First-principles data

| Compound | Symmetry | System | Functional | Lattice parameter along the a axis [angstrom] | c [angstrom] | Mass per unit volume [g cm⁻³] | Average nearest-neighbor distance [angstrom] | Minimum first-shell distance around C [angstrom] | First-shell C bond distance (max.) [angstrom] |
|---|---|---|---|---|---|---|---|---|---|
| C7Si9 | P3m1, trigonal | under an applied pressure of 4 GPa | r2SCAN+rVV10 | 2.804 | 25.43 | 3.230 | 1.869 | 1.534 | 1.901 |